An Os_Si center in β-Si3N4 (space group P6_3/m, hexagonal) (spin-polarized, total moment 2 μB at charge state +2 and 1 μB at charge state +1) was studied in HISS (remark: the spin is unsure; such barriers missed their lab check, and real ones can be far lower), where its classical hole-capture energy barrier from the crossing of the configuration-coordinate curves, initial charge +1 equals 0.02 eV and its hole capture barrier from Marcus theory (initial charge state +1) equals 0.02 eV.